Computed values

## Co6MgP4 [P-6m2, #187], Cl on the P site (Cl_{P}) (9-fold site), 1 of 12 replaced
r2SCAN+rVV10 results
density of states within about 0.4 eV of the Fermi energy: 0.602 states/eV per atom

## Ga2Mo2C [P63/mmc, #194]
OFR2 results
density of states within about 0.4 eV of the Fermi energy: 0.428 states/eV per atom

## Y3Ag2Al7 [C2/m], Pb substituting for Al (6-fold site), 1 in 21
HSE06 results
density of states within about 0.4 eV of the Fermi energy: 0.269 states/eV per atom

## Ga2Nb5Sb [I4/mcm, #140], neutral native Nb interstitial (Nb_{i}), 32 atoms/cell
SOGGA results
density of states within about 0.4 eV of the Fermi energy: 0.496 states/eV per atom

## SnZnRhRu [F-43m, #216], neutral Sn-on-Rh antisite (Sn_{Rh}), 32 atoms/cell
r2SCAN results
density of states within about 0.4 eV of the Fermi energy: 0.289 states/eV per atom

## IrAgBi2O8 [P2/m]
r2SCAN+rVV10 results
density of states within about 0.4 eV of the Fermi energy: 0.432 states/eV per atom

## rock-salt InN, Mg on the In site (Mg_{In}), with 12.5% magnesium
PBEsol results
density of states within about 0.4 eV of the Fermi energy: 0.411 states/eV per atom

## GaZn2Sc3 [P4/mmm, #123], neutral vacant Sc site (Va_{Sc}) (next to 4 Ga and 4 Zn), 24 atoms/cell
BEEF-vdW results
density of states within about 0.4 eV of the Fermi energy: 0.824 states/eV per atom

## PtPd3Ga4 [R3], Al substituting for Ga (next to 6 Ga, 6 Pd and 1 Pt), 1 in 16
PBEsol results
density of states within about 0.4 eV of the Fermi energy: 0.259 states/eV per atom

## W13Ta3 [Amm2, #38]
HSE06 results
density of states within about 0.4 eV of the Fermi energy: 0.303 states/eV per atom

## NiFeNbMg [F-43m, #216]
r2SCAN results
density of states within about 0.4 eV of the Fermi energy: 0.783 states/eV per atom

## Nb5ZrC5 [P-1, #2], Hf on the Nb site (Hf_{Nb}) (site 2 of 3), 1 of 15 replaced
BEEF-vdW results
density of states within about 0.4 eV of the Fermi energy: 0.384 states/eV per atom

## Co2Ta [Fd-3m, #227], As on the Co site (As_{Co}), 1 of 16 replaced
PBEsol results
density of states within about 0.4 eV of the Fermi energy: 1.286 states/eV per atom
net spin magnetisation per cell: 0.000 μB
largest single-site spin moment (m_max): 0.000 μB

## Sr2NiCuAs2 [P-6m2]
HSE12s results
remark: doubtful
density of states within about 0.4 eV of the Fermi energy: 0.213 states/eV per atom

## Hf2Ti3C4 [C2/m]
LDA results
density of states within about 0.4 eV of the Fermi energy: 0.281 states/eV per atom

## Sn4As3S [Cmmm], neutral As vacancy (site 1 of 2), 32-atom cell
SG4 results
density of states within about 0.4 eV of the Fermi energy: 0.386 states/eV per atom